{"formula": "MgZn2O3", "case": "(010)-oriented film, slab thickness ca. 15 Å, Miller indices {110} in the underlying cubic lattice, Cu substitution at the outermost Zn positions", "xc": "PBE", "mean nearest-neighbour distance [Å]": 1.950, "out-of-plane distance between the outermost atoms [Å]": 12.91, "first-neighbor distance from a substitutional site to the film's host atoms [Å]": 1.836}
{"formula": "ordered W0.5Mo0.5S2", "sg": "P-6m2", "case": "Fe substitutional on Mo (Fe_Mo), +2% (0001) epitaxial strain, dopant fraction 1/4", "xc": "PBE+D3(BJ)", "energy of substitution [eV]": 2.84}